trigonal WIr2Si2 [P-3m1, No. 164] was studied in LDA, where its average DOS within approximately ±0.2 eV of the Fermi level equals 0.717 states/eV per atom.